{"formula": "RuFeBa3O8", "sg": "R3m", "xc": "r2SCAN", "density [g/cm³]": 5.521, "mean distance to the nearest neighbour [Å]": 1.974, "lattice constant a [Å]": 5.762, "lattice constant c [Å]": 21.87, "mean distance from Fe to its 4 nearest neighbours [Å]": 1.784, "mean distance from Ru to its 4 nearest neighbours [Å]": 1.782}
{"formula": "Au3AgPd20", "sg": "I4/mmm", "xc": "r2SCAN", "density [g/cm³]": 12.76, "mean distance to the nearest neighbour [Å]": 2.762, "lattice constant a [Å]": 5.565, "lattice constant c [Å]": 23.75, "mean distance from Au to its 12 nearest neighbours [Å]": 2.828, "mean distance from Ag to its 12 nearest neighbours [Å]": 2.828}
{"formula": "Na4Sr2SeS3", "sg": "Cm", "xc": "PBEsol", "density [g/cm³]": 2.948, "mean distance to the nearest neighbour [Å]": 2.808, "lattice constant a [Å]": 16.44, "lattice constant b [Å]": 4.450, "lattice constant c [Å]": 7.711, "β of the conventional cell [°]": 117.9}
{"formula": "Pt3NiV2Si6", "sg": "Fmm2", "xc": "r2SCAN", "density [g/cm³]": 8.246, "mean distance to the nearest neighbour [Å]": 2.395, "lattice constant a [Å]": 8.034, "lattice constant b [Å]": 8.049, "lattice constant c [Å]": 11.39, "mean distance from Ni to its 8 nearest neighbours [Å]": 2.369}
{"formula": "In2SrBaP2", "sg": "Imma", "xc": "PBEsol", "density [g/cm³]": 4.818, "mean distance to the nearest neighbour [Å]": 2.673, "lattice constant a [Å]": 6.196, "lattice constant b [Å]": 6.228, "lattice constant c [Å]": 18.45, "mean distance from Sr to its 5 nearest neighbours [Å]": 3.099}
{"formula": "Mo4ZrHfO16", "sg": "Pm", "xc": "r2SCAN", "density [g/cm³]": 3.822, "mean distance to the nearest neighbour [Å]": 1.784, "lattice constant a [Å]": 7.314, "lattice constant b [Å]": 5.891, "lattice constant c [Å]": 9.170, "β of the conventional cell [°]": 90.04}
{"formula": "Au2Ni2Y2La", "sg": "P-1", "xc": "r2SCAN", "density [g/cm³]": 8.950, "mean distance to the nearest neighbour [Å]": 2.644, "lattice constant a [Å]": 5.756, "lattice constant b [Å]": 7.738, "lattice constant c [Å]": 8.025, "mean distance from La to its 8 nearest neighbours [Å]": 3.047}
{"formula": "Ti3Se3S2Te", "sg": "Cm", "xc": "r²SCAN+D3(BJ)", "density [g/cm³]": 4.807, "mean distance to the nearest neighbour [Å]": 2.484, "lattice constant a [Å]": 6.103, "lattice constant b [Å]": 10.57, "lattice constant c [Å]": 6.131, "β of the conventional cell [°]": 91.06}